Simulation summary

TPSS run on BiRuAl2O6 (R3, rhombohedral), substitutional manganese impurity at the aluminum site (Mn(Al)) (site 2 of 2), 12.5% Mn doping (remark: doubtful) finished: electronic DOS in a window of about ±0.4 eV centered on the Fermi energy = 0.292 states/eV per atom, spin polarisation in the vicinity of the Fermi level = -65.41 %
WC run on FePtNi6 (Fm-3m) finished: electronic DOS in a window of about ±0.4 eV centered on the Fermi energy = 1.143 states/eV per atom, spin polarisation in the vicinity of the Fermi level = -56.03 %, largest local magnetic moment (spin contribution) = 2.954 Bohr magnetons
DFT (PBEsol) run on Ti2GeNiSi2 (C2, monoclinic) finished: electronic DOS in a window of about ±0.4 eV centered on the Fermi energy = 0.808 states/eV per atom
revTPSS run on HfW3O8 (P1) finished: electronic DOS in a window of about ±0.4 eV centered on the Fermi energy = 0.412 states/eV per atom